First-principles data

CdPb₂S₃ (cadmium lead sulfide) [Immm, no. 71], +0.8% isotropic strain within the (001) plane by GW (G0W0@r2SCAN) → computed smallest direct gap 1.879 eV